Relaxed structures from a DFT study of interstitial O near the interface of Al2O3 on As-terminated In0.5Ga0.5As(001)

They can include metastable forms and reference structures, such as a clean host or a free molecule. Learned potentials proposed many of the starting structures, and made any amorphous part.

A periodic cell (Al58As56Ga24H4In24O82, charge -2), relaxed in r2SCAN:
248
Lattice="11.849 0 0 0 11.7451 0 -0.5169 -0.4714 31.2563" pbc="T T T"
As 0.919 0.75 0.223
As 7.945 2.139 0.16
As 4.159 4.734 0.188
As 8.118 7.766 0.251
As 10.649 4.854 0.389
H 5.262 5.764 0.382
As 0.674 6.519 0.486
As 3.46 9.375 0.64
As 9.608 9.726 0.623
In 11.801 2.776 1.56
In 5.743 2.956 1.648
In 5.789 8.743 1.559
Ga 2.646 11.492 1.609
Ga 8.525 0.043 1.705
Ga 2.634 5.73 1.886
Ga 9.01 5.955 1.856
In 11.697 8.626 1.881
As 4.122 1.324 3
As 10.079 1.403 3.099
As 7.392 4.428 3.108
As 4.19 7.201 3.18
As 7.267 10.202 3.193
As 1.431 4.129 3.287
As 1.394 10.149 3.309
As 10.143 7.299 3.512
In 5.664 -0.068 4.642
Ga 8.692 2.839 4.583
Ga 2.859 2.733 4.675
In 5.72 5.726 4.699
Ga 2.812 8.648 4.682
In 11.58 11.631 4.676
In 11.731 5.652 4.78
Ga 8.656 8.764 4.771
As 1.429 1.301 6.124
As 7.332 1.365 6.086
As 4.139 10.155 6.143
As 4.181 4.202 6.171
As 10.038 4.226 6.157
As 1.468 7.186 6.174
As 7.293 7.237 6.165
As 10.044 10.182 6.214
Ga 8.672 -0.092 7.627
In 11.686 2.774 7.622
Ga 2.808 5.699 7.623
Ga 8.685 5.747 7.607
In 11.676 8.651 7.638
Ga 2.765 11.584 7.632
In 5.777 2.769 7.671
In 5.724 8.706 7.669
As 4.154 1.287 9.103
As 10.071 1.323 9.083
As 1.422 4.263 9.085
As 7.349 4.29 9.104
As 4.148 7.167 9.087
As 10.057 7.179 9.09
As 1.421 10.12 9.11
As 7.344 10.174 9.111
In 5.756 -0.142 10.644
Ga 2.797 2.788 10.55
Ga 8.735 2.813 10.551
In 5.734 5.735 10.612
In 11.633 5.687 10.587
Ga 2.777 8.606 10.572
Ga 8.706 8.673 10.582
In 11.647 11.581 10.581
As 1.398 1.356 11.987
As 7.372 1.403 12.033
As 1.366 7.165 12.031
As 4.202 10.015 12.017
As 4.15 4.227 12.06
As 10.09 4.186 12.088
As 7.333 7.205 12.052
As 10.062 10.13 12.055
Ga 2.807 -0.18 13.314
Ga 8.66 -0.118 13.523
Ga 2.703 5.659 13.497
Ga 8.691 5.697 13.49
In -0.145 2.738 13.639
In 5.826 2.852 13.6
In -0.214 8.633 13.559
In 5.818 8.666 13.675
As 4.168 1.22 14.78
As 1.441 10.219 14.82
As 4.054 7.086 14.94
As 10.025 7.1 14.959
As 7.557 10.1 15.026
As 10.137 1.223 15.105
As 1.448 4.207 15.123
As 7.369 4.382 15.132
Ga 2.833 8.799 16.277
In 5.69 11.447 16.265
Ga 2.823 2.49 16.407
Ga 8.808 2.82 16.48
In 11.525 5.622 16.525
In -0.075 11.439 16.635
In 5.582 5.75 16.657
Ga 8.972 8.166 16.987
As 0.84 7.823 17.528
As 6.392 8.075 17.608
As 7.309 1.31 17.721
H 8.397 0.25 17.753
As 2.14 0.565 17.779
As 4.588 3.49 17.771
As 4.528 9.716 17.879
O 8.886 6.712 18.097
As 10.878 9.41 18.116
As 10.118 4.184 18.19
H 1.347 7.54 18.931
Al 3.032 3.967 19.427
Al 8.661 5.879 19.599
O 1.431 4.659 19.743
Al -0.075 3.633 19.818
O 6.856 5.916 19.817
O 9.589 11.421 19.773
O 0.065 1.853 19.983
Al 6.872 7.852 19.961
Al 1.655 0.986 20.103
Al 7.46 1.751 20.124
O 6.863 9.635 20.225
O 4.44 0.401 20.363
Al 10.408 1.022 20.402
O 9.144 2.284 20.461
Al 8.259 10.659 20.537
O 3.832 5.177 20.559
O 8.621 7.552 20.61
Al 5.544 10.841 20.58
Al 4.527 2.031 20.732
O 2.752 2.529 20.692
O 6.135 2.825 20.694
O 7.077 0.196 20.914
Al 5.49 5.755 20.869
Al 2.133 5.858 21.021
O 5.426 7.51 21.156
O 1.176 -0.169 21.311
O 8.867 4.947 21.364
O 2.608 7.534 21.424
O 11.24 3.759 21.57
O 0.38 6.373 21.587
Al 9.74 8.293 21.788
Al 9.37 3.327 21.916
O 11.477 8.871 21.906
Al 4.114 8.334 22.032
O 9.061 9.943 21.968
O 4.685 10.061 22.009
O 10.511 0.806 22.217
O 6.331 5.142 22.378
Al 1.039 7.832 22.401
Al 0.627 10.37 22.375
O 4.461 2.706 22.489
Al 6.237 3.337 22.46
O 2.017 4.786 22.488
O 7.841 2.535 22.616
Al 0.214 4.958 22.593
Al 2.742 3.213 22.668
Al 8.07 5.806 22.667
O 1.9 9.389 23.044
O 9.19 7.154 23.077
Al 9.781 11.104 23.057
Al 11.451 1.941 23.244
O 1.286 2.434 23.258
O 10.117 3.029 23.624
Al 4.793 11.017 23.557
O 5.914 0.79 23.742
O 4.059 7.746 23.747
O 11.352 10.754 23.787
O 8.492 -0.034 24.045
Al 7.519 1.467 23.992
O 3.556 0.564 24.104
O 1.208 7.307 24.108
O 8.377 4.855 24.206
O 6.151 3.244 24.311
O -0.373 5.163 24.278
O 6.11 10.019 24.35
Al 4.661 2.009 24.402
O 3.204 3.305 24.587
O 6.981 6.825 24.572
Al 2.548 8.594 24.562
Al 9.96 4.338 24.848
Al 8.695 7.508 24.771
O 8.944 9.203 24.8
O 3.737 10.01 24.833
O -0.028 1.433 24.931
Al 5.262 7.172 24.885
Al 6.694 4.881 24.968
Al 7.719 10.353 24.958
Al 1.537 2.411 25.157
Al -0.149 -0.244 25.346
O 4.986 5.464 25.266
Al 0.802 6.076 25.324
Al 3 -0.26 25.64
O 7.93 1.722 25.753
Al 3.534 4.6 25.797
O 1.325 10.769 25.904
O 2.454 5.925 25.962
O 9.599 6.721 26.02
Al 5.285 9.899 25.974
O 4.937 2.052 26.234
O 0.994 3.707 26.205
O 2.44 1.328 26.264
O 2.212 8.468 26.319
O 9.877 3.49 26.4
O 5.227 8.152 26.359
O 10.336 0.083 26.457
Al 9.542 1.708 26.555
Al 6.575 2.492 26.614
O 6.871 4.252 26.636
O 7.032 10.31 26.593
O 0.301 6.713 26.923
O 4.369 11.153 26.875
Al 10.578 7.525 27.23
O 11.123 9.239 27.239
Al 1.113 9.576 27.321
Al 3.502 2.047 27.505
O 3.449 3.864 27.458
Al 2.137 7.012 27.473
Al 10.603 10.825 27.94
Al 1.116 3.676 27.951
Al 5.18 7.673 28.082
Al 9.687 3.76 28.235
Al 7.665 10.056 28.227
O 9.377 1.98 28.327
O 6.895 2.099 28.295
Al 6.761 4.919 28.26
O 3.818 6.566 28.27
O 8.403 8.503 28.344
O 6.579 6.648 28.427
O 0.441 11.126 28.363
O 1.822 2.134 28.601
O 11.349 4.135 28.643
Al 4.737 11.258 28.635
O 8.459 4.958 28.729
O 1.68 5.307 28.711
O 1.762 8.483 28.658
O 9.028 11.156 28.66
O 4.691 9.213 28.821
O 4.454 1.377 28.88
O 10.344 6.796 28.857
Al 3.613 4.917 28.96
O 6.536 11.228 28.995
Al 7.981 0.871 29.106
O 5.429 4.153 29.134
Al 8.439 6.899 29.085
O 2.959 11.083 29.193
Al 1.52 0.477 29.329
Al -0.084 5.751 29.329
Al 5.699 2.411 29.597
Al 3.034 9.322 29.591
H 9.518 9.446 30.448

A periodic cell (Al58As56Ga24H4In24O82), relaxed in r2SCAN:
248
Lattice="11.849 0 0 0 11.7451 0 -0.5169 -0.4714 31.2563" pbc="T T T"
As 0.912 0.741 0.209
As 4.129 4.713 0.207
As 8.103 7.75 0.247
As 7.947 2.074 0.251
As 10.634 4.838 0.398
H 5.238 5.735 0.411
As 0.658 6.504 0.497
As 3.452 9.358 0.639
As 9.587 9.707 0.638
In 11.787 2.758 1.556
In 5.775 8.724 1.556
Ga 2.628 11.476 1.596
Ga 8.511 0.008 1.748
In 5.703 2.941 1.682
Ga 8.985 5.948 1.846
Ga 2.607 5.717 1.901
In 11.674 8.614 1.881
As 4.079 1.312 3.002
As 10.068 1.395 3.104
As 7.364 4.431 3.094
As 4.164 7.196 3.176
As 7.232 10.183 3.203
As 1.395 4.119 3.29
As 1.373 10.142 3.293
As 10.11 7.293 3.504
Ga 8.665 2.85 4.553
In 5.628 11.674 4.628
Ga 2.823 2.729 4.669
In 5.69 5.721 4.684
Ga 2.784 8.649 4.66
In 11.567 11.627 4.66
In 11.69 5.649 4.763
Ga 8.627 8.761 4.758
As 7.288 1.395 6.046
As 1.395 1.303 6.117
As 9.988 4.24 6.141
As 1.421 7.199 6.141
As 7.255 7.239 6.147
As 4.093 10.165 6.125
As 4.136 4.214 6.153
As 10.009 10.197 6.188
Ga 8.636 -0.046 7.557
In 5.73 2.783 7.635
In 11.637 2.785 7.576
Ga 2.75 5.714 7.576
Ga 8.638 5.764 7.584
In 5.68 8.713 7.624
In 11.637 8.668 7.594
Ga 2.73 11.595 7.613
As 10.022 1.347 9.048
As 1.358 4.285 9.037
As 4.077 7.195 9.035
As 7.289 10.239 9.02
As 4.106 1.317 9.086
As 7.291 4.305 9.082
As 10.007 7.218 9.055
As 1.367 10.142 9.081
In 11.614 -0.116 10.532
Ga 2.718 2.818 10.494
Ga 8.684 2.833 10.503
In 11.569 5.702 10.526
In 5.643 5.753 10.536
Ga 2.717 8.629 10.519
Ga 8.66 8.784 10.459
In 5.719 -0.121 10.588
As 7.22 7.362 11.863
As 1.324 1.415 11.972
As 7.354 1.392 12.005
As 10.002 4.233 12.042
As 4.059 4.253 12.009
As 1.308 7.173 11.973
As 4.117 10.078 11.96
As 10.041 10.164 12.01
Ga 8.553 5.864 13.219
Ga 2.723 -0.14 13.277
Ga 2.609 5.673 13.449
Ga 8.735 -0.047 13.477
In 5.718 2.813 13.475
In 11.601 8.641 13.491
In 11.611 2.805 13.608
In 5.691 8.68 13.561
As 4.082 1.25 14.764
As 7.05 4.694 14.773
As 9.883 7.134 14.826
As 1.393 10.225 14.786
As 3.936 7.148 14.88
As 7.363 10.274 14.884
As 10.176 1.228 15.148
As 1.34 4.255 15.121
O 8.448 4.129 15.704
In 5.55 -0.213 16.349
Ga 8.736 8.771 16.291
Ga 2.796 8.852 16.258
Ga 2.747 2.539 16.398
In 11.409 5.739 16.433
In 5.388 5.786 16.566
In -0.067 11.442 16.619
Ga 8.927 2.703 16.707
As 0.697 7.918 17.458
As 6.542 7.973 17.514
As 4.559 3.534 17.707
H 8.293 0.162 17.808
As 2.127 0.581 17.776
As 7.276 1.292 17.816
As 10.605 9.424 17.911
As 4.624 9.591 17.86
As 10.057 4.458 18.327
H 1.029 7.622 18.908
Al 3.055 3.949 19.443
O 9.649 -0.234 19.753
O 1.46 4.665 19.779
O 6.914 5.89 19.827
Al -0.104 3.753 19.914
Al 6.948 7.841 19.901
O 0.038 1.964 19.994
Al 8.667 5.693 19.987
Al 1.607 1.051 20.078
Al 7.489 1.732 20.233
O 6.977 9.619 20.177
O 4.57 0.343 20.332
O 8.805 7.476 20.399
Al 10.439 1.058 20.516
O 9.16 2.332 20.546
Al 8.377 10.665 20.516
O 2.79 2.484 20.618
O 3.866 5.155 20.572
O 6.114 2.788 20.727
Al 5.679 10.821 20.656
Al 4.52 1.949 20.796
Al 5.514 5.748 20.881
O 7.176 0.154 21.001
Al 2.175 5.838 21.054
O 5.491 7.516 21.092
O 1.183 -0.121 21.288
O 2.671 7.518 21.413
O 11.193 3.849 21.64
O 8.775 4.956 21.623
O 0.42 6.387 21.607
Al 9.882 8.239 21.656
O -0.269 8.892 21.84
O 9.167 9.865 21.882
Al 9.365 3.322 22.04
Al 4.179 8.316 22.018
O 4.775 10.031 22.031
O 10.535 0.746 22.295
O 6.27 5.132 22.414
Al 1.115 7.854 22.389
Al 0.687 10.403 22.374
O 4.43 2.657 22.519
Al 6.201 3.334 22.477
O 2.028 4.778 22.528
O 7.817 2.554 22.657
Al 0.223 5 22.655
Al 2.749 3.221 22.804
Al 7.953 5.902 22.932
O 9.321 7.164 22.991
O 1.97 9.397 23.037
Al 9.768 10.851 23.222
Al 11.442 1.861 23.348
O 1.275 2.43 23.333
Al 4.824 10.975 23.592
O 10.116 2.997 23.706
O 4.134 7.716 23.724
O 5.921 0.746 23.759
O 11.441 10.719 23.823
O 8.505 0.021 24.018
Al 7.505 1.477 24.025
O 3.564 0.514 24.13
O 1.261 7.298 24.092
O 7.122 7.071 24.227
O 6.136 3.154 24.324
O -0.378 5.172 24.337
O 8.335 4.859 24.399
O 6.167 10.007 24.38
Al 4.668 1.936 24.454
O 9.09 9.439 24.536
O 3.257 3.3 24.643
Al 8.843 7.718 24.625
Al 2.613 8.566 24.567
Al 5.429 7.189 24.791
Al 9.981 4.301 24.923
O 3.798 9.965 24.858
O -0.007 1.391 25.023
Al 7.749 10.447 24.969
Al 6.705 4.623 25.123
Al 1.545 2.379 25.236
O 5.147 5.485 25.279
Al 0.843 6.092 25.332
Al -0.109 -0.298 25.404
Al 3.048 -0.304 25.683
O 7.925 1.661 25.818
Al 3.636 4.619 25.827
O 2.499 5.894 25.949
O 1.383 10.731 25.936
O 9.603 6.956 25.957
Al 5.353 9.848 26.001
O 2.486 1.293 26.299
O 4.969 1.96 26.276
O 0.999 3.673 26.259
O 5.36 8.09 26.325
O 2.265 8.428 26.325
O 10.341 0.03 26.489
O 9.882 3.455 26.468
Al 9.556 1.662 26.612
O 7.141 10.258 26.604
Al 6.584 2.318 26.779
O 6.841 4.082 26.767
O 0.322 6.706 26.916
O 4.443 11.105 26.889
Al 10.607 7.544 27.249
O 11.171 9.242 27.266
Al 1.165 9.545 27.343
O 3.543 3.851 27.463
Al 2.172 6.973 27.486
Al 3.527 2.03 27.551
Al 1.125 3.651 27.995
Al 10.652 10.814 27.998
Al 5.232 7.614 28.057
Al 9.716 3.699 28.324
O 3.862 6.519 28.254
Al 7.719 10.01 28.267
O 9.407 1.921 28.385
O 6.926 2.012 28.442
Al 6.779 4.839 28.361
O 6.615 6.575 28.426
O 8.436 8.454 28.362
O 0.495 11.119 28.373
O 1.88 2.128 28.63
O -0.472 4.098 28.7
O 1.707 5.292 28.705
O 1.796 8.437 28.665
O 9.076 11.106 28.731
Al 4.776 11.21 28.657
O 8.486 4.907 28.769
O 10.362 6.751 28.838
O 4.724 9.15 28.794
O 4.481 1.33 28.912
Al 3.643 4.886 28.988
O 6.572 11.159 29.024
Al 8.462 6.853 29.099
Al 8.027 0.797 29.223
O 5.449 4.092 29.233
O 2.998 11.034 29.19
Al 1.572 0.453 29.354
Al -0.062 5.733 29.351
Al 3.077 9.271 29.591
Al 5.694 2.348 29.714
H 9.499 9.442 30.468

A periodic cell (Al58As56Ga24H4In24O82), relaxed in r2SCAN:
248
Lattice="11.849 0 0 0 11.7451 0 -0.5169 -0.4714 31.2563" pbc="T T T"
As 0.935 0.732 0.225
As 7.951 2.072 0.242
As 4.14 4.702 0.202
As 8.126 7.737 0.259
As 10.658 4.827 0.397
H 5.247 5.726 0.398
As 0.678 6.497 0.495
As 3.48 9.35 0.635
As 9.612 9.696 0.638
In 11.814 2.752 1.565
In 5.803 8.717 1.556
Ga 2.659 11.464 1.602
Ga 8.534 0 1.745
In 5.73 2.935 1.685
Ga 2.632 5.707 1.903
Ga 9.017 5.931 1.855
In 11.702 8.604 1.886
As 4.118 1.295 3.01
As 10.097 1.379 3.108
As 7.403 4.41 3.107
As 4.198 7.183 3.179
As 7.267 10.166 3.209
As 1.43 4.107 3.299
As 1.407 10.126 3.302
As 10.147 7.275 3.512
Ga 8.704 2.822 4.573
In 5.67 11.657 4.64
Ga 2.864 2.714 4.673
In 5.736 5.713 4.685
Ga 2.823 8.633 4.672
In 11.602 11.612 4.668
In 11.733 5.636 4.777
Ga 8.666 8.741 4.766
As 1.441 1.282 6.125
As 7.341 1.35 6.076
As 4.142 10.143 6.141
As 4.2 4.187 6.152
As 10.037 4.216 6.156
As 1.475 7.174 6.162
As 7.3 7.219 6.163
As 10.057 10.167 6.199
Ga 8.684 -0.105 7.594
In 5.785 2.755 7.647
In 11.691 2.762 7.592
Ga 2.831 5.689 7.58
Ga 8.687 5.737 7.596
In 11.686 8.646 7.612
In 5.731 8.694 7.647
Ga 2.779 11.575 7.626
As 1.457 4.246 9.033
As 4.171 1.283 9.104
As 10.077 1.307 9.056
As 7.346 4.276 9.097
As 4.148 7.164 9.066
As 10.058 7.188 9.072
As 1.429 10.111 9.099
As 7.348 10.173 9.086
In 11.667 -0.154 10.543
Ga 2.803 2.789 10.521
Ga 8.742 2.793 10.503
In -0.16 5.697 10.484
Ga 2.791 8.608 10.546
Ga 8.701 8.689 10.545
In 5.774 -0.152 10.622
In 5.72 5.726 10.574
As 1.421 1.35 11.97
As 7.384 1.403 12.033
As 10.184 4.156 11.961
As 1.365 7.167 11.993
As 7.337 7.195 12.005
As 4.214 10.011 12.01
As 10.083 10.139 12.028
As 4.117 4.254 12.055
Ga 2.808 -0.191 13.299
Ga 8.799 5.67 13.277
Ga 8.767 -0.064 13.472
In 5.755 2.827 13.546
Ga 2.649 5.673 13.488
In -0.195 8.634 13.512
In -0.128 2.738 13.586
In 5.78 8.582 13.632
As 4.108 1.246 14.795
As 1.419 10.239 14.811
As 7.602 4.238 14.889
As 3.954 7.137 14.949
As 9.955 7.124 14.857
As 7.403 10.258 14.903
As 10.2 1.234 15.116
As 1.369 4.239 15.136
O 7.058 5.481 15.975
Ga 8.733 8.732 16.327
Ga 2.829 8.896 16.297
In 5.626 -0.172 16.365
Ga 2.733 2.512 16.417
Ga 8.854 2.818 16.471
In 11.505 5.777 16.472
In -0.081 11.444 16.635
In 5.225 5.864 16.838
As 0.741 7.955 17.512
As 6.464 8.07 17.582
H 8.387 0.282 17.777
As 2.103 0.578 17.804
As 7.335 1.376 17.759
As 4.52 3.502 17.767
As 10.61 9.418 17.943
As 4.619 9.714 17.915
As 9.982 4.508 18.241
H 1.064 7.656 18.964
Al 2.985 3.964 19.456
O 9.601 -0.232 19.754
O 1.39 4.685 19.757
O 6.858 5.919 19.825
Al -0.181 3.764 19.865
Al 6.897 7.876 19.934
O -0.01 1.977 19.977
Al 8.612 5.724 19.963
Al 1.566 1.073 20.096
Al 7.457 1.775 20.188
O 6.928 9.641 20.239
O 4.496 0.39 20.336
O 8.759 7.5 20.401
Al 10.395 1.065 20.507
O 9.128 2.353 20.523
Al 8.318 10.698 20.537
O 3.808 5.182 20.561
Al 5.602 10.849 20.619
O 2.728 2.523 20.67
O 6.091 2.829 20.706
Al 4.491 2.002 20.771
O 7.11 0.203 20.944
Al 5.462 5.768 20.885
Al 2.116 5.865 21.044
O 5.439 7.533 21.109
O 1.139 -0.1 21.298
O 2.622 7.54 21.412
O 11.134 3.889 21.592
O 8.728 4.977 21.597
O 0.373 6.412 21.602
Al 9.84 8.263 21.655
O -0.311 8.914 21.85
O 9.126 9.889 21.888
Al 9.33 3.345 22.017
Al 4.127 8.343 22.02
O 4.714 10.061 22.017
O 10.493 0.756 22.287
O 6.232 5.152 22.412
Al 1.071 7.871 22.398
Al 0.65 10.42 22.38
O 4.409 2.687 22.503
Al 6.176 3.353 22.465
O 1.976 4.785 22.504
O 7.79 2.57 22.646
Al 0.174 5.01 22.631
Al 2.703 3.219 22.743
Al 7.92 5.92 22.918
O 9.287 7.18 22.987
O 1.929 9.412 23.042
Al 9.735 10.864 23.227
Al 11.405 1.86 23.344
O 1.232 2.439 23.311
Al 4.788 10.996 23.578
O 5.886 0.764 23.746
O 10.094 3.017 23.678
O 4.095 7.733 23.723
O 11.41 10.746 23.828
O 8.466 0.037 24.011
Al 7.47 1.496 24.015
O 3.528 0.534 24.117
O 1.228 7.308 24.096
O 7.09 7.082 24.225
O 6.114 3.167 24.315
O 11.438 5.184 24.32
Al 4.632 1.959 24.434
O 8.309 4.873 24.382
O 6.13 10.023 24.367
O 9.058 9.453 24.535
O 3.218 3.314 24.616
Al 8.811 7.731 24.624
Al 2.579 8.579 24.569
Al 5.393 7.2 24.781
Al 9.952 4.311 24.904
O 3.764 9.984 24.851
O -0.04 1.417 25.025
Al 7.711 10.46 24.96
Al 6.679 4.641 25.109
Al 1.522 2.406 25.211
O 5.117 5.494 25.267
Al 0.82 6.081 25.326
Al -0.132 -0.274 25.407
Al 3.018 -0.282 25.672
O 7.897 1.675 25.808
Al 3.605 4.627 25.808
O 2.483 5.914 25.941
O 1.356 10.751 25.94
O 9.573 6.973 25.958
Al 5.316 9.861 25.989
O 0.98 3.708 26.236
O 2.454 1.317 26.284
O 4.939 1.983 26.261
O 5.329 8.102 26.314
O 2.238 8.447 26.327
O 9.857 3.466 26.45
O 10.313 0.04 26.485
Al 9.528 1.674 26.6
O 7.107 10.266 26.596
Al 6.555 2.337 26.766
O 6.821 4.101 26.755
O 0.302 6.709 26.91
O 4.414 11.126 26.878
Al 10.592 7.551 27.242
O 11.149 9.251 27.266
Al 1.141 9.561 27.346
Al 3.501 2.043 27.537
O 3.512 3.863 27.451
Al 2.151 6.987 27.479
Al 1.107 3.667 27.977
Al 5.213 7.625 28.047
Al 10.624 10.823 27.993
Al 9.695 3.712 28.305
Al 6.761 4.852 28.35
O 3.842 6.533 28.251
Al 7.689 10.023 28.26
O 9.382 1.936 28.372
O 6.9 2.027 28.431
O 6.595 6.587 28.423
O 8.406 8.47 28.371
O 0.464 11.134 28.375
O 1.851 2.138 28.617
Al 4.751 11.225 28.645
O 11.357 4.111 28.68
O 1.689 5.3 28.701
O 1.774 8.448 28.666
O 9.049 11.117 28.724
O 8.468 4.917 28.763
O 10.345 6.763 28.837
O 4.707 9.165 28.779
O 4.453 1.344 28.902
Al 3.624 4.896 28.977
O 6.546 11.178 29.013
Al 8.444 6.864 29.097
Al 8.002 0.81 29.208
O 5.427 4.103 29.216
O 2.975 11.041 29.182
Al 1.553 0.464 29.349
Al -0.08 5.739 29.345
Al 3.064 9.278 29.585
Al 5.669 2.36 29.705
H 9.524 9.425 30.467

A periodic cell (Al58As56Ga24H4In24O82, charge +1, net moment 1 μB), relaxed in r2SCAN:
248
Lattice="11.849 0 0 0 11.7451 0 -0.5169 -0.4714 31.2563" pbc="T T T"
As 0.911 0.749 0.222
As 7.939 2.071 0.235
As 4.121 4.7 0.192
As 8.138 7.729 0.253
As 10.633 4.851 0.381
H 5.21 5.744 0.387
As 0.652 6.517 0.438
As 9.587 9.714 0.623
As 3.985 9.946 0.652
In 11.784 2.788 1.554
Ga 8.524 0.026 1.737
In 5.728 2.98 1.662
In 5.966 8.638 1.687
Ga 2.6 11.679 1.734
Ga 2.569 5.696 1.845
Ga 9.02 5.954 1.866
In 11.668 8.614 1.852
As 4.128 1.406 3.072
As 10.072 1.423 3.092
As 7.38 4.461 3.084
As 4.1 7.247 3.093
As 1.392 4.144 3.295
As 1.393 10.14 3.252
As 7.303 10.228 3.268
As 10.136 7.32 3.512
Ga 8.678 2.88 4.56
In 5.706 5.794 4.633
In 11.594 11.662 4.635
In 5.65 -0.046 4.665
Ga 2.839 2.804 4.707
Ga 2.796 8.696 4.672
In 11.706 5.679 4.78
Ga 8.686 8.799 4.801
As 1.414 1.334 6.107
As 7.311 1.432 6.056
As 4.165 4.301 6.141
As 10.001 4.264 6.143
As 1.443 7.233 6.14
As 7.267 7.278 6.135
As 4.108 10.19 6.134
As 10.066 10.241 6.202
Ga 2.742 -0.115 7.621
Ga 8.666 -0.011 7.567
In 5.747 2.837 7.63
In 11.651 2.806 7.582
Ga 2.771 5.763 7.593
Ga 8.644 5.788 7.584
In 5.7 8.739 7.639
In 11.67 8.701 7.618
As 1.373 4.316 9.028
As 4.097 7.23 9.05
As 10.02 7.244 9.045
As 7.312 10.271 9.016
As 4.123 1.358 9.071
As 10.041 1.377 9.059
As 7.306 4.338 9.089
As 1.391 10.177 9.095
In 11.628 -0.091 10.548
Ga 2.729 2.847 10.493
Ga 8.697 2.861 10.514
In 11.58 5.728 10.528
Ga 2.737 8.662 10.537
Ga 8.678 8.81 10.461
In 5.735 -0.086 10.584
In 5.657 5.778 10.552
As 7.237 7.391 11.863
As 1.339 1.444 11.974
As 7.368 1.417 12.01
As 4.068 4.274 12.009
As 10.015 4.261 12.045
As 1.321 7.199 11.973
As 4.139 10.11 11.963
As 10.056 10.183 12.014
Ga 8.564 5.891 13.224
Ga 2.736 -0.115 13.281
Ga 8.746 -0.03 13.484
In 5.723 2.834 13.479
Ga 2.618 5.694 13.452
In 11.612 8.659 13.502
In 11.617 2.826 13.615
In 5.708 8.701 13.568
As 4.09 1.269 14.768
As 7.062 4.709 14.773
As 9.894 7.151 14.835
As 1.414 10.24 14.787
As 3.957 7.157 14.88
As 7.376 10.291 14.89
As 10.194 1.233 15.149
As 1.349 4.274 15.122
O 8.481 4.107 15.645
Ga 8.749 8.789 16.302
Ga 2.81 8.856 16.26
In 5.554 -0.201 16.351
Ga 2.75 2.556 16.399
In 11.415 5.748 16.442
In 5.402 5.79 16.579
In -0.049 11.45 16.623
Ga 8.934 2.709 16.7
As 0.713 7.923 17.458
As 6.553 7.98 17.518
As 4.556 3.537 17.72
H 8.295 0.171 17.796
As 2.14 0.599 17.784
As 7.28 1.301 17.804
As 10.625 9.433 17.92
As 4.637 9.599 17.863
As 10.052 4.453 18.321
H 1.055 7.635 18.907
Al 3.038 3.94 19.45
O 9.619 -0.26 19.751
O 1.44 4.646 19.786
O 6.896 5.876 19.83
Al -0.12 3.726 19.911
Al 6.931 7.822 19.908
O 0.023 1.936 19.998
Al 8.651 5.677 19.983
Al 1.596 1.029 20.091
Al 7.473 1.716 20.223
O 6.953 9.595 20.193
O 4.534 0.327 20.332
O 8.791 7.458 20.399
Al 10.419 1.03 20.509
O 9.146 2.31 20.537
Al 8.348 10.646 20.525
O 3.846 5.138 20.585
Al 5.644 10.798 20.642
O 2.77 2.481 20.668
O 6.1 2.775 20.719
Al 4.512 1.932 20.794
Al 5.496 5.729 20.886
O 7.142 0.139 20.987
Al 2.152 5.82 21.066
O 5.471 7.495 21.099
O 1.18 -0.151 21.294
O 2.645 7.497 21.434
O 11.174 3.823 21.637
O 8.76 4.933 21.616
O 0.398 6.366 21.623
Al 9.867 8.22 21.656
O -0.285 8.87 21.858
O 9.149 9.844 21.885
Al 9.349 3.298 22.03
Al 4.157 8.292 22.026
O 4.744 10.01 22.027
O 10.52 0.713 22.288
O 6.257 5.111 22.418
Al 1.091 7.825 22.421
Al 0.677 10.377 22.381
O 4.429 2.623 22.524
Al 6.19 3.313 22.472
O 2.005 4.745 22.53
O 7.8 2.527 22.647
Al 2.726 3.174 22.742
Al 0.203 4.971 22.655
Al 7.942 5.881 22.924
O 9.306 7.141 22.989
O 1.942 9.366 23.069
Al 9.759 10.831 23.218
Al 11.425 1.83 23.34
O 1.26 2.39 23.317
Al 4.803 10.947 23.588
O 10.096 2.963 23.696
O 4.114 7.693 23.735
O 5.905 0.713 23.766
O 11.432 10.708 23.83
O 8.488 -0.006 24.01
Al 7.49 1.449 24.013
O 3.545 0.483 24.127
O 1.241 7.261 24.129
O 7.11 7.044 24.231
O 6.128 3.126 24.325
O -0.398 5.139 24.338
Al 4.648 1.912 24.435
O 8.324 4.835 24.39
O 6.144 9.969 24.373
O 9.076 9.415 24.542
O 3.237 3.273 24.625
Al 8.829 7.696 24.62
Al 2.592 8.532 24.591
Al 5.418 7.168 24.788
Al 9.962 4.268 24.905
O 3.776 9.937 24.872
O -0.027 1.387 25.031
Al 7.727 10.421 24.956
Al 6.693 4.605 25.108
Al 1.54 2.372 25.21
O 5.135 5.462 25.274
Al -0.114 -0.307 25.404
Al 0.837 6.018 25.353
Al 3.028 -0.325 25.68
O 7.92 1.636 25.807
Al 3.626 4.591 25.804
O 2.507 5.882 25.962
O 9.589 6.936 25.956
Al 5.333 9.827 25.996
O 1.364 10.714 25.964
O 1.002 3.686 26.231
O 2.464 1.278 26.288
O 4.953 1.933 26.266
O 5.349 8.068 26.327
O 2.248 8.411 26.366
O 10.332 0.003 26.488
O 9.874 3.431 26.455
Al 9.55 1.638 26.594
O 7.117 10.252 26.597
Al 6.572 2.297 26.749
O 6.831 4.061 26.754
O 4.423 11.082 26.894
O 0.315 6.651 26.951
Al 10.603 7.519 27.231
O 11.163 9.21 27.28
O 3.536 3.825 27.448
Al 1.148 9.528 27.37
Al 3.519 2.008 27.528
Al 2.176 6.941 27.494
Al 1.118 3.631 27.973
Al 10.627 10.787 27.991
Al 5.233 7.585 28.051
Al 9.706 3.679 28.298
Al 6.771 4.802 28.349
O 3.859 6.5 28.273
Al 7.689 10.003 28.259
O 9.396 1.902 28.372
O 6.908 1.991 28.42
O 6.609 6.539 28.426
O 8.384 8.445 28.374
O 0.463 11.091 28.404
O 1.858 2.107 28.615
O 11.367 4.088 28.673
O 1.712 5.261 28.696
O 1.779 8.4 28.718
O 9.055 11.088 28.726
Al 4.761 11.204 28.651
O 8.477 4.878 28.763
O 10.329 6.741 28.822
O 4.711 9.112 28.801
O 4.454 1.31 28.91
Al 3.639 4.853 28.97
O 6.548 11.149 29.026
Al 8.439 6.829 29.064
Al 8.02 0.79 29.2
O 5.436 4.065 29.226
O 2.969 11.005 29.174
Al 1.553 0.443 29.344
Al -0.067 5.735 29.277
Al 3.075 9.248 29.57
Al 5.683 2.321 29.692
H 9.478 9.434 30.445
